DFT results

We ran rev-vdW-DF2 on tistarite (titanium sesquioxide) and found that its DOS near EF (about ±0.4 eV) is 0.609 states/eV per atom.

We ran DFT-HSE06 on a Co atom occupying an Ir lattice site in Cu₄IrHf (F4̄3m) (sublattice concentration 1/4) and found that its DOS near EF (about ±0.4 eV) is 0.446 states/eV per atom, its spin polarization near EF is -1.01 %, its net spin magnetisation per cell is 1.745 μ_B and its maximum atom-resolved spin moment is 2.012 μ_B.